Compound & Symmetry & System & Theory & Remark & Result & measured \\
\hline
GeSiC2 & P3m1 & P3m1 order with 12% unlike pairs & GFN1-xTB (tight binding) & - & volume 11.8 Å³ per atom & - \\
MnAu2 & I4/mmm & +0.8% biaxial strain in the (001) plane & rSCAN & - & volume 16.8 Å³ per atom & - \\
titanium diselenide & P-3m1 & on the lattice of HfSe2 & GGA-PBE & - & mean Fermi velocity 2.553 10⁵ m/s & - \\
TiPtSe4 (titanium platinum selenide) & P2/m & - & vdW-DF2 & - & volume 24.8 Å³ per atom & - \\
ZnCuSn2O6 & Cm & - & GGA-PBE & - & formation energy -1.29 eV per atom & - \\
MgZnSn4O10 (magnesium zinc tin oxide) & Amm2 & +2% biaxial strain in the (001) plane & PET-OMat-S (machine-learned potential) & - & volume 13.9 Å³ per atom & - \\
Ca2FeO3Cl & - & nanosheet, -1% biaxial strain in its plane & PW91 & - & density of states within about 0.2 eV of the Fermi level 0.336 states/eV per atom; spin polarisation near the Fermi level -73.24 %; largest spin moment on one atom 3.501 μB & - \\
SnGeSb4Te8 & - & nanosheet & GGA-PBE & - & ionization potential 4.76 eV & - \\
FeSbAs & Pmn21 & -0.5% biaxial strain in the (001) plane & GGA-PBE & - & longest distance from Fe to its first shell of neighbours 2.579 Å; strain normal to the (001) plane 0.170 % & - \\
sphalerite (zinc sulfide) & - & - & PBE0@PBE & - & calculated band gap 3.90 eV & band gap = 3.54 eV (β, 300 K) \\
Ge5Si & P3m1 & at 1.5 GPa & GGA-PBE & without LO-TO splitting & highest zone-center phonon frequency 388 cm⁻¹ & - \\
K2PbF4 (potassium lead fluoride) & I4/mmm & - & GGA-PBEsol & - & mean electron effective mass 1.04 electron masses & - \\
CoAs2P2 & P21/c & - & GGA-PBE & - & net magnetic moment 0.00 μB per atom & - \\
HfTiCr4 & P-3m1 & - & GGA-PBE & - & volume 14.1 Å³ per atom & - \\
Si4Ge3Sn & Pm & -2% biaxial strain in the (001) plane & GGA-PBEsol & - & volume 21.9 Å³ per atom & - \\
HfPt3Se8 (hafnium platinum selenide) & - & nanosheet & GGA-PBE & - & electron affinity 4.68 eV & - \\